Calculated properties

Calculations on an ordered monolayer of the phosphonic acid C6H2F5O3P (R-PO(OH)2 → RPO3H* + H*, R = pentafluorophenyl, H* on a surface anion) on clean monoclinic WO3(001) with BEEF-vdW on rev-vdW-DF2 geometries (remark: not checked against measurements; a small difference, which magnifies errors; at one density or more, protons moved, so the layer isn't quite the equation's product) yield an energy change per molecule added on taking the packing density from 1.84 to 3.69 per nm² (negative if energy is released) of -1.4 eV.
Calculations on an ordered monolayer of the carboxylic acid C3H6O2 (R-COOH → RCOO* + H*, R = ethyl, H* on a surface anion) on pristine (10-10) face of AlN with optB88-vdW on rev-vdW-DF2 geometries (remark: not checked against measurements; a small difference, which magnifies errors) yield an energy change per molecule added on taking the packing density from 2.59 to 3.24 per nm² (negative if energy is released) of -4.9 eV and an energy change per molecule added on taking the packing density from 3.24 to 4.32 per nm² (negative if energy is released) of -2.8 eV.
Calculations on an ordered monolayer of the thiol C6H5F9S (R-SH → RS* + H*, R = 1H,1H,2H,2H-perfluorohexyl, H* on a surface anion) on pristine (10-10) face of GaN with BEEF-vdW on rev-vdW-DF2 geometries (remark: not checked against measurements; a small difference, which magnifies errors) yield an energy change per molecule added on taking the packing density from 2.03 to 2.43 per nm² (negative if energy is released) of -2.6 eV and an energy change per molecule added on taking the packing density from 2.43 to 3.04 per nm² (negative if energy is released) of -3.6 eV.
With BEEF-vdW on rev-vdW-DF2 geometries, we obtain for an ordered monolayer of the phosphonic acid C11H25O3P (R-PO(OH)2 → RPO3H* + ½ H2, R = undecyl) on pristine (111) facet of Ir (remark: not checked against measurements; a thicker slab probably binds a little more strongly; a small difference, which magnifies errors) an energy change per molecule added on taking the packing density from 3.93 to 4.49 per nm² (negative if energy is released) of -1.7 eV and an energy change per molecule added on taking the packing density from 4.49 to 5.24 per nm² (negative if energy is released) of 1.2 eV.
Calculations on an ordered monolayer of the amine C4H11N (R-NH2 → RNH2*, R = butyl) on clean (1-102) facet of α-phase Al2O3 with rev-vdW-DF2 (remark: not checked against measurements; a small difference, which magnifies errors) yield an energy change per molecule added on taking the packing density from 2.74 to 4.11 per nm² (negative if energy is released) of -1.9 eV.
With BEEF-vdW on rev-vdW-DF2 geometries, we obtain for an ordered monolayer of the sulfonic acid C4H10O3S (R-SO3H → RSO3* + H*, R = butyl, H* on a surface anion) on bare Ga2O3(010) in its β phase (remark: not checked against measurements; the uncoated surface has a lower, rebuilt form; a small difference, which magnifies errors) an energy change per molecule added on taking the packing density from 1.46 to 2.91 per nm² (negative if energy is released) of -2.3 eV and an energy change per molecule added on taking the packing density from 2.91 to 4.37 per nm² (negative if energy is released) of -1.8 eV.
With optB88-vdW on rev-vdW-DF2 geometries, we obtain for an ordered monolayer of the amine C18H39N (R-NH2 → RNH2*, R = octadecyl) on bare Pt(111) (remark: not checked against measurements; a small difference, which magnifies errors) an energy change per molecule added on taking the packing density from 3.75 to 4.28 per nm² (negative if energy is released) of -2.3 eV and an energy change per molecule added on taking the packing density from 4.28 to 5.00 per nm² (negative if energy is released) of -2.0 eV.
Calculations on an ordered monolayer of the thiol C10H5F17S (R-SH → RS* + ½ H2, R = 1H,1H,2H,2H-perfluorodecyl) on bare CoSi2(111), ending in a Si-Co-Si trilayer with optB88-vdW on rev-vdW-DF2 geometries (remark: not checked against measurements; a small difference, which magnifies errors) yield an energy change per molecule added on taking the packing density from 2.34 to 2.73 per nm² (negative if energy is released) of -2.6 eV and an energy change per molecule added on taking the packing density from 2.73 to 3.28 per nm² (negative if energy is released) of -2.1 eV.